Ti2Mo3(11-20) surface (R-3m) (8.8 Å film) was studied in r²SCAN, where its D(E) averaged from about 0.2 eV below to about 0.2 eV above EF equals 0.918 states/eV per atom.

A neutral Al-on-Au antisite (8-fold site) in Ca2Au3Zn4Al (P-4m2) (30-atom cell, from the pure elements) was studied in optB88-vdW (remark: doubtful: it includes the strain energy of another functional's geometry), where its defect formation enthalpy ΔHf equals 0.48 eV.

MnFe3Co3(11-20) surface (R3m) (4.9 Å film) was studied in r²SCAN (remark: doubtful), where its surface energy γ equals 2.23 J/m2.

Within rSCAN, ZrMoWO8 (Cm) (remark: doubtful) is found to have a hole effective mass (harmonic mean over directions) of 1.972 m₀.

Within r²SCAN, CaHg2(11-20) surface (P6/mmm) (7.3 Å film) is found to have a nearest-neighbor distance averaged over all atoms of 3.055 Å, a film thickness (nucleus to nucleus) of 5.392 Å and a minimum interatomic distance of 2.937 Å.

Within r²SCAN, the (10-10) surface of Sc4RuCu2Ga (R-3m) (3.9 Å film) is found to have a D(E) averaged from about 0.2 eV below to about 0.2 eV above EF of 0.808 states/eV per atom.

Within GGA-PBEsol, LaIr2Al3(110) surface (Cmcm) (6.2 Å film) is found to have a work function Φ of 3.47 eV.

Within r2SCAN+rVV10, Ge2Bi2Se5 (Cm) (remark: doubtful: it includes the strain energy of another functional's geometry) is found to have a heat of formation of -0.28 eV per atom.

The (101) surface of Sc5Au4In (P4/mmm) (13.2 Å film) was studied in rMS-RPBEl, where its D(E) averaged from about 0.2 eV below to about 0.2 eV above EF equals 0.662 states/eV per atom.

Ge substituting for Al (site 4 of 4) in TiNb2Al9 (Fmmm) (1 in 27) was studied in HSE, where its D(E) averaged from about 0.4 eV below to about 0.4 eV above EF equals 0.205 states/eV per atom.

Within GGA-PBEsol, a Ni atom occupying a Co lattice site in Mg2FeCo3 (R-3m) (1 in 12) is found to have a D(E) averaged from about 0.4 eV below to about 0.4 eV above EF of 1.081 states/eV per atom, a spin polarization near EF of -39.14 %, a M_tot per cell of 21.41 Bohr magnetons and a maximum spin magnetic moment on a single atom of 2.209 Bohr magnetons.

A (100)-oriented slab of Ta2NbAl2 (about 14 Å thick (on the ordered crystal's own axes), with In for the outermost Al) was studied in r²SCAN, where its work function Φ equals 4.43 eV.

Sr3Cu2In4 (C2/m) was studied in AM05, where its D(E) averaged from about 0.2 eV below to about 0.2 eV above EF equals 0.500 states/eV per atom.

Hf3Au2Al (Fd-3m) was studied in r²SCAN, where its heat of formation equals -0.45 eV per atom.

Within HSE, Sc5GaTe4(110) surface (I4/m) (12.9 Å film) (remark: doubtful: it includes the strain energy of another functional's geometry) is found to have a surface energy γ of 0.52 J/m2.

Y2Sc2BiTe3 (Cmmm) was studied in LDA (VWN) (remark: doubtful: it includes the strain energy of another functional's geometry), where its mixing energy relative to Sc4BiTe3 and Y4BiTe3 in the Cmmm structure equals 26.31 meV atom⁻¹.

Within r2SCAN+rVV10, the (11-20) surface of KCrSeTe (R3m) (7.9 Å film) is found to have a CBM depth below vacuum of 3.67 eV.

MgSc2Br6 (C2/m) was studied in HSE06+D3(BJ), where its D(E) averaged from about 0.4 eV below to about 0.4 eV above EF equals 0.388 states/eV per atom.

Within PET-OMat-S (machine-learned potential), Co2Ni3Si10 (Immm) is found to have a heat of formation of -0.42 eV per atom.

Within DFT-LDA, TiVRu4Ni2 (Cmmm) is found to have a D(E) averaged from about 0.4 eV below to about 0.4 eV above EF of 0.918 states/eV per atom.

A neutral Mn interstitial in Mn3WO6 (R-3) (40-atom cell) was studied in r²SCAN (remark: not the ground state), where its M_tot per cell equals 63 Bohr magnetons and its maximum spin magnetic moment on a single atom equals 4.294 Bohr magnetons.

Within HSE12, a neutral Se monovacancy (site 1 of 5) in a sheet of Zr4SnSe10 (30-atom cell) is found to have a calculated widest gap in the density of states around EF of 0.987 eV and a calculated electronic gap between occupied and empty levels of 0.107 eV.

The (11-20) surface of GaAlPAs (P3m1) (5.9 Å film) was studied in TASK, where its VBM depth below vacuum equals 5.81 eV.

Within r²SCAN, a (001)-oriented slab of AuAgIn (about 9 Å thick) is found to have a work function Φ of 4.50 eV.